Simulation summary

We ran r2SCAN+rVV10 on La6SbSe5 [C2/m] and found that its 5d-projected local density of states at the Fermi level per eV per lanthanum atom is 0.75, its 4f-projected local density of states at the Fermi level per eV per lanthanum atom is 0.18, its 5s-projected local density of states at the Fermi level per eV per antimony atom is 0.002, its 5p-projected local density of states at the Fermi level per eV per antimony atom is 0.12 and its 4p-projected local density of states at the Fermi level per eV per selenium atom is 0.057.

We ran r²SCAN on Hf$_{4}$FeCo$_{3}$ [#139] and found that its 5d-projected local density of states at the Fermi level per eV per hafnium atom is 0.42, its 3d-projected local density of states at the Fermi level per eV per iron atom is 0.35 and its 3d-projected local density of states at the Fermi level per eV per cobalt atom is 0.18.

We ran r²SCAN on NiCuSn [#131] and found that its 3d-projected local density of states at the Fermi level per eV per nickel atom is 0.50, its 3d-projected local density of states at the Fermi level per eV per copper atom is 0.098, its 5s-projected local density of states at the Fermi level per eV per tin atom is 0.049 and its 5p-projected local density of states at the Fermi level per eV per tin atom is 0.44.

When CrFe$_{2}$Rh [#25] is calculated with r²SCAN, the 3d-projected local density of states at the Fermi level per eV per chromium atom is 0.92, the 3d-projected local density of states at the Fermi level per eV per iron atom is 0.77 and the 4d-projected local density of states at the Fermi level per eV per rhodium atom is 0.58.

When SrAu [#11] is calculated with r²SCAN, the 4d-projected local density of states at the Fermi level per eV per strontium atom is 0.55 and the 5d-projected local density of states at the Fermi level per eV per gold atom is 0.036.

We ran r²SCAN on Au4SnSb [F-43m] and found that its 5d-projected local density of states at the Fermi level per eV per gold atom is 0.056, its 5s-projected local density of states at the Fermi level per eV per tin atom is 0.092, its 5p-projected local density of states at the Fermi level per eV per tin atom is 0.35, its 5s-projected local density of states at the Fermi level per eV per antimony atom is 0.049 and its 5p-projected local density of states at the Fermi level per eV per antimony atom is 0.52.

We ran r²SCAN on Zr$_{2}$CoSi$_{2}$ [#12] and found that its 4d-projected local density of states at the Fermi level per eV per zirconium atom is 0.52, its 3d-projected local density of states at the Fermi level per eV per cobalt atom is 0.51 and its 3p-projected local density of states at the Fermi level per eV per silicon atom is 0.10.

We ran r²SCAN on YbPd$_{2}$SiP [#107] and found that its 5d-projected local density of states at the Fermi level per eV per ytterbium atom is 0.36, its 4f-projected local density of states at the Fermi level per eV per ytterbium atom is 1.29, its 4d-projected local density of states at the Fermi level per eV per palladium atom is 0.33, its 3p-projected local density of states at the Fermi level per eV per silicon atom is 0.36 and its 3p-projected local density of states at the Fermi level per eV per phosphorus atom is 0.25.

We ran r²SCAN on Sr10Si10O [Immm] and found that its 4d-projected local density of states at the Fermi level per eV per strontium atom is 0.31, its 3p-projected local density of states at the Fermi level per eV per silicon atom is 0.21 and its 2p-projected local density of states at the Fermi level per eV per oxygen atom is 0.023.

When Sr3Mn2IrO9 [P-3m1] is calculated with r2SCAN+U, the 4d-projected local density of states at the Fermi level per eV per strontium atom is 0.051, the 3d-projected local density of states at the Fermi level per eV per manganese atom is 0.31, the 5d-projected local density of states at the Fermi level per eV per iridium atom is 1.68 and the 2p-projected local density of states at the Fermi level per eV per oxygen atom is 0.18.

When MnNi5Ge [P4/mmm] is calculated with r²SCAN, the 3d-projected local density of states at the Fermi level per eV per manganese atom is 0.28, the 3d-projected local density of states at the Fermi level per eV per nickel atom is 0.77, the 4s-projected local density of states at the Fermi level per eV per germanium atom is 0.057 and the 4p-projected local density of states at the Fermi level per eV per germanium atom is 0.20.

We ran r2SCAN+rVV10 on Ag$_{3}$TeS$_{4}$ [#31] and found that its 4d-projected local density of states at the Fermi level per eV per silver atom is 0.18, its 5s-projected local density of states at the Fermi level per eV per tellurium atom is 0.19, its 5p-projected local density of states at the Fermi level per eV per tellurium atom is 0.096 and its 3p-projected local density of states at the Fermi level per eV per sulfur atom is 0.48.

We ran r²SCAN on Ca$_{5}$Pa$_{3}$N$_{8}$ [#166] and found that its 3d-projected local density of states at the Fermi level per eV per calcium atom is 0.42, its 6d-projected local density of states at the Fermi level per eV per protactinium atom is 0.38, its 5f-projected local density of states at the Fermi level per eV per protactinium atom is 1.29 and its 2p-projected local density of states at the Fermi level per eV per nitrogen atom is 0.031.

We ran r²SCAN on Rh6Zn5Ge [Cmmm] and found that its 4d-projected local density of states at the Fermi level per eV per rhodium atom is 0.49, its 3d-projected local density of states at the Fermi level per eV per zinc atom is 0.016, its 4s-projected local density of states at the Fermi level per eV per germanium atom is 0.033 and its 4p-projected local density of states at the Fermi level per eV per germanium atom is 0.15.

We ran r²SCAN on Ti3Ni4Al2 [P-3m1] and found that its 3d-projected local density of states at the Fermi level per eV per titanium atom is 1.03, its 3d-projected local density of states at the Fermi level per eV per nickel atom is 0.73 and its 3p-projected local density of states at the Fermi level per eV per aluminum atom is 0.31.

When La$_{2}$AgAl$_{7}$ [#99] is calculated with r²SCAN, the 5d-projected local density of states at the Fermi level per eV per lanthanum atom is 0.34, the 4f-projected local density of states at the Fermi level per eV per lanthanum atom is 0.084, the 4d-projected local density of states at the Fermi level per eV per silver atom is 0.025 and the 3p-projected local density of states at the Fermi level per eV per aluminum atom is 0.15.

When Pd$_{8}$AsTe$_{2}$ [#12] is calculated with r²SCAN, the 4d-projected local density of states at the Fermi level per eV per palladium atom is 0.28, the 4s-projected local density of states at the Fermi level per eV per arsenic atom is 0.096, the 4p-projected local density of states at the Fermi level per eV per arsenic atom is 0.35, the 5s-projected local density of states at the Fermi level per eV per tellurium atom is 0.069 and the 5p-projected local density of states at the Fermi level per eV per tellurium atom is 0.42.

When CaRhPd$_{2}$In$_{4}$ [#166] is calculated with r²SCAN, the 3d-projected local density of states at the Fermi level per eV per calcium atom is 0.32, the 4d-projected local density of states at the Fermi level per eV per rhodium atom is 0.67, the 4d-projected local density of states at the Fermi level per eV per palladium atom is 0.23, the 5s-projected local density of states at the Fermi level per eV per indium atom is 0.065 and the 5p-projected local density of states at the Fermi level per eV per indium atom is 0.35.

We ran r²SCAN on CuAu6Ga [I4/mmm] and found that its 3d-projected local density of states at the Fermi level per eV per copper atom is 0.083, its 5d-projected local density of states at the Fermi level per eV per gold atom is 0.080, its 4s-projected local density of states at the Fermi level per eV per gallium atom is 0.12 and its 4p-projected local density of states at the Fermi level per eV per gallium atom is 0.37.

When Mg$_{2}$CoNiAs$_{2}$ [#72] is calculated with r²SCAN, the 3d-projected local density of states at the Fermi level per eV per cobalt atom is 1.00, the 3d-projected local density of states at the Fermi level per eV per nickel atom is 0.76, the 4s-projected local density of states at the Fermi level per eV per arsenic atom is 0.015 and the 4p-projected local density of states at the Fermi level per eV per arsenic atom is 0.36.

We ran r²SCAN on La$_{8}$MgGa$_{2}$ [#71] and found that its 5d-projected local density of states at the Fermi level per eV per lanthanum atom is 1.23, its 4f-projected local density of states at the Fermi level per eV per lanthanum atom is 0.14, its 4s-projected local density of states at the Fermi level per eV per gallium atom is 0.055 and its 4p-projected local density of states at the Fermi level per eV per gallium atom is 0.47.

When Ti2Cu2Zn [Cmmm] is calculated with r²SCAN, the 3d-projected local density of states at the Fermi level per eV per titanium atom is 1.19, the 3d-projected local density of states at the Fermi level per eV per copper atom is 0.11 and the 3d-projected local density of states at the Fermi level per eV per zinc atom is 0.016.

When NaIr4S8 [Cm] is calculated with r²SCAN, the 5d-projected local density of states at the Fermi level per eV per iridium atom is 0.37 and the 3p-projected local density of states at the Fermi level per eV per sulfur atom is 0.27.

When Ge$_{3}$Se$_{2}$S [#12] is calculated with r²SCAN, the 4s-projected local density of states at the Fermi level per eV per germanium atom is 0.00, the 4p-projected local density of states at the Fermi level per eV per germanium atom is 0.002, the 4p-projected local density of states at the Fermi level per eV per selenium atom is 0.001 and the 3p-projected local density of states at the Fermi level per eV per sulfur atom is 0.001.